DFT results

r2SCAN meta-GGA gives La4IrAg3 (P4/mmm, no. 123) a L* (CIELAB colour) of 75, an a* of -6, a yellowness (b*) of 2 and a C* (CIELAB color) of 6.